DFT results

When an In atom (neighbours O at 2.05, 2.11, 2.11, 2.11 and 2.25 Å; nearest metal Ga at 2.97 Å; 2.6 Å from the defect) at interstitial H (charge +1; as a hydroxyl; nearest metals Ga at 2.5 Å, In at 2.6 Å, Ga at 2.6 Å, In at 2.6 Å and Ga at 2.7 Å) in amorphous InGaO_x (In/Ga = 1/5) is calculated with HSE06 on r2SCAN geometries (remark: such values missed their lab check, which had only other elements; a learned potential made the glass), the quadrupole coupling C_Q of ¹¹⁵In is 197 MHz and the field-gradient asymmetry η is 0.72.
When an In atom (bonded to 6 O; 3.56 Å from the defect) at interstitial H (charge -1; as H on metal; nearest metals In at 1.8 Å, Zn at 2.7 Å, In at 2.9 Å, In at 3.3 Å and Ga at 3.3 Å) in amorphous indium gallium zinc oxide with an atomic ratio of In:Ga:Zn = 10:1:1 is calculated with HSE06 on r2SCAN geometries (remark: such values missed their lab check, which had only other elements; a learned potential made the glass; the structure isn't a minimum in HSE06; usually not the lowest form at this charge), the quadrupole coupling C_Q of ¹¹⁵In is -244 MHz.